Simulation summary

| formula | space group | theory | result |
|---|---|---|---|
| NaZn<sub>2</sub>InS<sub>4</sub> | Cm, #8 | GGA-PBEsol | mean distance from Zn to its 4 nearest neighbours 2.369 Å |
| Mg3Zn2SSe4 | C2 | GGA-PBEsol | mean distance from Zn to its 4 nearest neighbours 2.425 Å; mean distance from Mg to its 4 nearest neighbours 2.543 Å |
| BeZn<sub>3</sub>SeTe<sub>3</sub> | Cm, #8 | HSE06 | mean distance from Zn to its 4 nearest neighbours 2.600 Å |
| Mg<sub>4</sub>ZnCd<sub>3</sub>Te<sub>8</sub> | C2, #5 | HSE06 | mean distance from Zn to its 4 nearest neighbours 2.692 Å; mean distance from Cd to its 4 nearest neighbours 2.836 Å |
| ZnInSiN<sub>3</sub> | Cc, #9 | GGA-PBEsol | mean distance from Zn to its 4 nearest neighbours 2.045 Å |
| Cd<sub>4</sub>Zn<sub>3</sub>HgSe<sub>4</sub>Te<sub>4</sub> | Cm, #8 | GGA-PBEsol | mean distance from Zn to its 4 nearest neighbours 2.544 Å; mean distance from Hg to its 4 nearest neighbours 2.726 Å |
| ZnCd<sub>5</sub>S<sub>5</sub>Se | P2, #3 | HSE06 | mean distance from Zn to its 4 nearest neighbours 2.376 Å; mean distance from Cd to its 4 nearest neighbours 2.567 Å |
| Cu<sub>4</sub>ZnCoPb<sub>2</sub>Se<sub>8</sub> | Amm2, #38 | GGA-PBEsol | mean distance from Zn to its 4 nearest neighbours 2.440 Å |
| Be<sub>2</sub>MgZnGe<sub>4</sub>N<sub>8</sub> | Pm, #6 | HSE06 | mean distance from Zn to its 4 nearest neighbours 2.016 Å; mean distance from Mg to its 4 nearest neighbours 2.021 Å |
| Cs<sub>2</sub>BaZnCdS<sub>4</sub> | Cm, #8 | HSE06 | mean distance from Zn to its 4 nearest neighbours 2.466 Å; mean distance from Cd to its 4 nearest neighbours 2.563 Å |
| ZnCd<sub>4</sub>S<sub>4</sub>Se | P1, #1 | HSE06 | mean distance from Zn to its 4 nearest neighbours 2.390 Å |
| alpha-Zn<sub>3</sub>BPO<sub>7</sub> | - | r²SCAN | mean distance from Zn to its 4 nearest neighbours 2.026 Å |
| MgZnS<sub>2</sub> | Cm, #8 | GGA-PBEsol | mean distance from Zn to its 4 nearest neighbours 2.335 Å |
| Zn<sub>4</sub>Sn<sub>3</sub>SiP<sub>8</sub> | C2, #5 | r²SCAN | mean distance from Zn to its 4 nearest neighbours 2.380 Å |
| Be<sub>2</sub>Mg<sub>5</sub>ZnS<sub>8</sub> | C2, #5 | HSE06 | mean distance from Zn to its 4 nearest neighbours 2.362 Å; mean distance from Mg to its 4 nearest neighbours 2.440 Å |
| ZnCd<sub>7</sub>S<sub>2</sub>Se<sub>4</sub>Te<sub>2</sub> | Imm2, #44 | HSE06 | mean distance from Zn to its 4 nearest neighbours 2.527 Å |
| Mg<sub>3</sub>ZnCd<sub>2</sub>S<sub>4</sub>Se<sub>2</sub> | P1, #1 | r²SCAN | mean distance from Zn to its 4 nearest neighbours 2.380 Å |
| Cd4ZnHg3Se4Te4 | Cm | GGA-PBEsol | mean distance from Zn to its 4 nearest neighbours 2.529 Å; mean distance from Hg to its 4 nearest neighbours 2.717 Å |
| Cd2ZnHgSe2Te2 | Cm | GGA-PBEsol | mean distance from Zn to its 4 nearest neighbours 2.538 Å; mean distance from Hg to its 4 nearest neighbours 2.724 Å |
| Ba<sub>3</sub>Zn<sub>2</sub>NiO<sub>6</sub> | C2, #5 | HSE06 | mean distance from Zn to its 4 nearest neighbours 1.974 Å; mean distance from Ni to its 4 nearest neighbours 1.968 Å |
| Hg2Mg3ZnSSe5 | Cm | HSE06 | mean distance from Zn to its 4 nearest neighbours 2.492 Å; mean distance from Mg to its 4 nearest neighbours 2.561 Å |
| Cd<sub>4</sub>Mg<sub>3</sub>ZnS<sub>2</sub>Te<sub>6</sub> | Cm, #8 | r²SCAN | mean distance from Zn to its 4 nearest neighbours 2.667 Å; mean distance from Mg to its 4 nearest neighbours 2.700 Å |
| CdMg3Zn2O6 | Cm | r²SCAN | mean distance from Zn to its 4 nearest neighbours 1.992 Å; mean distance from Mg to its 4 nearest neighbours 1.979 Å |